- orthorhombic AlHf₃C (Cmcm), sulfur at the carbon position, 1 in 6: WC electronic density of states near the Fermi level (within about 0.4 eV) 0.577 states/eV per atom